First-principles data

Interstitial oxygen in Ba1 O7 P2 Zn1 (No. 2) was studied in r²SCAN with HSE06 band edges (remark: further charges may be stable), where its transition level ε(+/0) measured from the VBM equals 1.25 eV, its transition level ε(+/0) measured down from the CBM equals 5.26 eV, its transition level ε(0/2-) measured from the VBM equals 2.88 eV and its transition level ε(0/2-) measured down from the CBM equals 3.62 eV. the cubic NiP2(1 1 1) surface (No. 205) (terminated by 3 P over P) was studied in DFT-r2SCAN, where its surface energy equals 1.4 J/m^2. A complex of interstitial lithium and a carbon atom occupying an oxygen lattice site in beta-Ga2O3 was studied in PBE0 (remark: the host may rearrange around C_O–Li_i(+3)), where its transition level ε(3+/+) measured from the VBM equals 2.31 eV. the Ba1 La1 Mg1 O6 Ru1(1 0 0) surface (No. 82) (terminated by 2 O over BaLaMgRuO2) was studied in DFT-r2SCAN, where its sphere-integrated magnetisation of the outermost ruthenium atoms equals 1.35 Bohr magnetons. Ac vacancy in Cs2Ac2ZrSe6 (C2/m) was studied in r²SCAN+rVV10 with HSE06 band edges (remark: further charges may be stable), where its transition level ε(3+/+) measured from the VBM equals 0.55 eV, its transition level ε(3+/+) measured down from the CBM equals 2.14 eV, its transition level ε(+/-) measured from the VBM equals 1.03 eV, its transition level ε(+/-) measured down from the CBM equals 1.66 eV, its transition level ε(-/3-) measured from the VBM equals 1.42 eV and its transition level ε(-/3-) measured down from the CBM equals 1.26 eV. Within r²SCAN+U+rVV10, Co2 Ni1 O6 (No. 64) is found to have a monolayer electron affinity of 7.21 eV, a layer thickness between outermost atomic planes of 1.87 Å, a centre-to-centre layer separation in the crystal of 4.41 Å and a shortest distance between atoms in adjacent layers of 2.90 Å. Within DFT-r2SCAN, the (111) surface of HoRh (Pm-3m) (ending in Ho over Rh) is found to have a workfunction of 2.6 eV. A nitrogen atom occupying an oxygen lattice site in schafarzikite-type MgSb2O4 (site 8g at 0.18 0.68 0.25) was studied in r²SCAN with HSE06 band edges, where its transition level ε(0/-) measured from the VBM equals 1.34 eV and its transition level ε(0/-) measured down from the CBM equals 2.08 eV. A random substitutional alloy of LaV0.375Sc0.625O3 (No. 62) was studied in r²SCAN+U, where its ΔE_f equals -3.7 eV/atom. the Cu1 Pt1 Sn2(0001) surface (No. 164) (terminated by Cu over Sn) was studied in DFT-r2SCAN, where its workfunction equals 4.3 eV. The (103) surface of Ca4P2O (I4/mmm) (ending in half a plane of Ca over P, from the bulk band edges) was studied in DFT-HSE06, where its ionization potential equals 2.4 eV. The (110) surface of LuCr4Al8 (I4/mmm) (ending in half a plane of Cr over 2 Al) was studied in DFT-r2SCAN, where its outward shift δz of outer Cr atoms with respect to mid-slab equals -0.10 Å. Within DFT-r2SCAN, the Ho–La antisite pair in Ho3 La1 S6 (No. 11) (charge: 0) is found to have an energy cost of swapping two nearby atoms of 0.60 eV. Within r²SCAN with HSE06 band edges, Al vacancy in Al2CS (P-4m2) (in the growth that favours it most) (remark: further charges may be stable) is found to have a ΔE_f(q = +3) with the Fermi energy at the VBM of 3.17 eV, a ΔE_f(q = +2) with the Fermi energy at the VBM of 3.20 eV, a ΔE_f(q = +1) with the Fermi energy at the VBM of 3.54 eV and a ΔE_f(q = -1) with the Fermi energy at the VBM of 5.79 eV. A carbon atom occupying a nitrogen lattice site in Al7 B1 N8 (No. 8) (site 2a at 0.42 0 0.67) was studied in r²SCAN with HSE06 band edges (remark: further charges may be stable), where its PL band width W(300 K) for electron capture by the 0 state equals 0.62 eV. A strontium atom occupying a silver lattice site in Ag1 Cu2 S4 Sb1 (No. 121) (in the growth that favours it most) was studied in r²SCAN with HSE06 band edges, where its ΔE_f(q = +1) with the Fermi energy at the VBM equals 1.11 eV and its ΔE_f(q = 0) with the Fermi energy at the VBM equals 1.81 eV.